Crystal, Symmetry, Case, Functional, Result
ScPdP, P31m, "point defect V_{P}[0] (next to 6 Pd and 3 Sc), 27-atom simulation cell", r2SCAN+D3(BJ), electronic DOS in a window of about ±0.4 eV centered on the Fermi energy 0.236 states/eV per atom
Pd2CuAl3, P-3m1, "point defect Pd_{Cu}[0], 36-atom simulation cell", N12, electronic DOS in a window of about ±0.4 eV centered on the Fermi energy 0.236 states/eV per atom
AgInSbS4, Imma, "point defect P_{S} (next to 1 Ag, 1 In and 2 Sb), 1 of 16 replaced", PBEsol, electronic DOS in a window of about ±0.4 eV centered on the Fermi energy 0.284 states/eV per atom
W2TiMoTe8, P3m1, "point defect Cr_{W} (site 1 of 2), 1 of 6 replaced", BEEF-vdW, electronic DOS in a window of about ±0.4 eV centered on the Fermi energy 0.293 states/eV per atom; spin polarization near the Fermi level -6.27 %; M_tot per cell 0.107 Bohr magnetons; largest local spin magnetic moment μ_spin 1.310 Bohr magnetons
IrRh2CoO8, Cmmm, "neutral Rh vacancy, 24-atom cell", LDA, electronic DOS in a window of about ±0.4 eV centered on the Fermi energy 0.632 states/eV per atom; spin polarization near the Fermi level 0.11 %; largest local spin magnetic moment μ_spin 0.364 Bohr magnetons
Ti3FeS6, P-31c, "point defect Fe_{i}[0], 40-atom simulation cell", PBEsol, electronic DOS in a window of about ±0.4 eV centered on the Fermi energy 0.697 states/eV per atom; spin polarization near the Fermi level 3.47 %; M_tot per cell 8.757 Bohr magnetons; largest local spin magnetic moment μ_spin 2.124 Bohr magnetons
MgAg3Ga3, R-3, "point defect V_{Mg}[0], 28-atom simulation cell", HSE06, electronic DOS in a window of about ±0.4 eV centered on the Fermi energy 0.236 states/eV per atom
Mg3Y3Ir2Zn, P31m, "Ta substituting for Y, 1 in 9", BEEF-vdW, electronic DOS in a window of about ±0.4 eV centered on the Fermi energy 0.685 states/eV per atom